Computed values

formula  case  method  remark  result
a Si dangling bond (backed by two Si and one O) near the interface of SiO2 on Si0.75Ge0.25(001) strained to Si  0.8 Å into the Si0.75Ge0.25 from interface 2  HSE06  one site in one model; one charge is only metastable; this method failed its lab check on Si and SiC  (0/-1) charge transition level above the VBM of Si0.75Ge0.25 1.05 eV; (0/-1) charge transition level below the CBM of Si0.75Ge0.25 -0.14 eV; trap energy ET − EV for the 0/-1 transition, with respect to the a-SiO2 valence band 5.44 eV; energy from the 0/-1 transition level up to the amorphous SiO2 CBM 2.03 eV
Ga2O3 with an amorphous structure  O atom (of those within 4 Å) whose 1s level changes most at an O vacancy (charge +2)  HSE06 ΔSCF on r²SCAN geometries  not checked against measurements; a learned potential made the glass; some sites aren't minima in HSE06; some sites include a lasting rearrangement of the glass  1σ spread of the O 1s core-level binding-energy shift over 16 sites 0.26 eV